Simulation summary

ScBiAu2O4 in #164, +1.5% biaxial strain in the (0001) plane; SevenNet-l3i5 (machine-learned potential); V/N 16.7 Å³ per atom